Computed values

| crystal | space group | method | r2SCAN-calculated ε_inf |
|---|---|---|---|
| Cu2ZnIn2S5 | Cm, No. 8 | r2SCAN | 8.11 |
| Ag3Sn2Si3P6 | I-43m, No. 217 | r2SCAN | 21.48 |
| Ga3AsTe2Se | Cm, No. 8 | r2SCAN | 9.51 |
| Zn2GeSiN4 | P21 | r2SCAN | 5.11 |